PbBrF [P4/nmm, no. 129] by HSE06, corrected for spin-orbit coupling → computed min. direct gap 3.27 eV